We ran DFT-PBEsol on an ordered alloy formed by replacing 1 out of every 32 Si atoms with Ge in elemental silicon (Si) (space group #227) (I-43m Si31Ge cell, zero net charge, [111] tensile loading, transverse and shear stresses relaxed) and found that its tensile Cauchy stress σ at a strain of 15% is 19.4 GPa, its tensile Cauchy stress σ at a strain of 17.5% is 20.0 GPa, its tensile Cauchy stress σ at a strain of 20% is 20.0 GPa and its tensile Cauchy stress σ at a strain of 22.5% is 19.5 GPa.